DFT results

[SevenNet-l3i5 (machine-learned potential)] RbCuInF₆ in P312 (remark: without LO-TO splitting): top zone-centre optical mode = 426 1/cm
[PET-OMAD-S (machine-learned potential)] WTiSn₂Se₈ in C2/m (remark: without LO-TO splitting): top zone-centre optical mode = 263 1/cm
[PET-OMat-S (machine-learned potential)] ZnAg₂SiTe₃S in P1 (remark: without LO-TO splitting): top zone-centre optical mode = 419 1/cm
[SevenNet-l3i5 (machine-learned potential)] Zr6IrSe2 in P-62m (remark: without LO-TO splitting): top zone-centre optical mode = 239 1/cm
[MACE-MPA-0 (machine-learned potential)] LaCdGa2Al4 in P4/mmm (remark: doubtful: it relaxed to a cell whose proportions differ from the given one's by over 8%; without LO-TO splitting): top zone-centre optical mode = 269 1/cm
[SevenNet-l3i5 (machine-learned potential)] V₆OsCo in Pm3̄ (remark: without LO-TO splitting): top zone-centre optical mode = 248 1/cm
[MACE-MPA-0 (machine-learned potential)] Lu₃ZrRu₄ in C2/m (remark: without LO-TO splitting): top zone-centre optical mode = 171 1/cm
[DFT (PBEsol)] LiBi₄Sb₃O₁₄ in C2/c (remark: without LO-TO splitting): top zone-centre optical mode = 728 1/cm